Simulation summary

At the r2SCAN on r2SCAN+rVV10 geometries level, the reaction Si-O + H2S → Si-SH + H-O of one molecule with one Si-O bond in porous organosilicate glass (SiCOH) with two methyl groups to three Si (modelled as Si27C18O45H54) (at one 1.61 Å bond picked as typical, with the attacked Si bonded to 4 O, and the leaving O to 2 Si at an angle of 149° to the bond) (remark: barely checked against measurements; the glass is a bond-switching model; probably about 0.2 eV too low, to judge by coupled cluster on molecules) shows a transition-state energy (relative to the free gas and the empty glass) of 2.12 eV and an activation barrier (from the molecule's lowest state beside the bond) of 2.32 eV.
According to rev-vdW-DF2, Rh(MeCp)(chd) adsorbed on Rh(211) precovered with 1.7 (MeCp) per nm² (1.78 nm² cell, chd: 1,3-cyclohexadiene) (remark: this method missed its lab check on clean surfaces; an adsorbed state may be short-lived; an adsorbate's ring lies on the surface, and has nearly left its metal; the layer has a lower arrangement that the search missed) has a change in adsorption energy from the clean surface (positive if weaker) of 0.54 eV.
According to r²SCAN, a Ga atom (bonded to 4 O; 2.52 Å from the defect) at an O vacancy (charge +2; the missing O was bonded to 2 Ga and 1 Zn; nearest metals Ga at 2.3 Å, Ga at 2.5 Å, Ga at 2.6 Å, Zn at 3.1 Å and Ga at 3.4 Å) in a-GaZnO (Ga:Zn = 2:1) (remark: not checked against measurements; a learned potential made the glass; without the cell's charged background, about 0.2 eV higher per unit of positive charge; with the core hole its sign may differ) has an initial-state Ga 1s binding-energy shift (relative to its element's mean in the defect-free film) of 0.28 eV and an initial-state Ga 1s binding-energy shift (relative to the same atom without the defect) of 0.12 eV.
According to r2SCAN+rVV10, the reaction NH2(g) + H* → NH3(g) (abstraction by a radical) at a surface C atom on diamond(110):H (1.07 nm² cell) has a Bader charge of the reacting C atom at the transition state of -0.09 e, a Bader charge of the reacting H atom at the transition state of 0.20 e and a Bader charge of the reacting N atom at the transition state of -0.88 e.